First-principles data

According to optB88-vdW//r2SCAN+rVV10, the reaction Ru(tmm)(CO)3 → Ru(tmm)(CO)2* + CO (Ru(tmm)(CO)3 = tricarbonyl(trimethylenemethane)ruthenium) at a full inhibitor layer of tris(dimethylamino)(methyl)silane (bound by SiMe(NMe2)3 + H* → SiC5H15N2* + C2H7N; 1.4 per nm²), less one molecule per cell, on amorphous SiO2 with 4.1 OH/nm² (slab cell with a surface area of 1.45 nm²) (remark: not checked against measurements; an unconfirmed saddle; one patch of a glass that a learned potential made; the slab has a lower form) has an ETS relative to the separated reactants of 0.84 eV, a barrier height measured from the adsorbed state of 1.83 eV and an inhibitor-induced shift in transition-state energy (inhibited minus uninhibited surface, each at its best site) of 0.14 eV.